- ZnCd4S4Se (space group Cm): r²SCAN effective mass of electrons 0.14 m_e
- cadmium zinc telluride (Cd$_2$ZnTe$_3$) (space group I$\bar{4}$m2): bond-order (force field) V/N 31.7 A^3/atom